Computed values

SnIn2MgO6 (P-3m1) was studied in MS2 (remark: doubtful: it includes the strain energy of another functional's geometry), where its formation energy equals -1.77 eV/atom.

Within TM, W3VS7Te (P3m1) (spins ferromagnetic) (remark: doubtful: it includes the strain energy of another functional's geometry) is found to have a formation energy of -0.85 eV/atom.

V2Nb2B3 (C2/m) was studied in MACE-MPA-0 (machine-learned potential), where its formation energy equals -0.40 eV/atom.

Within DFT (PBEsol), Ni4HfSi3 (Cmm2) is found to have a formation energy of -0.46 eV/atom.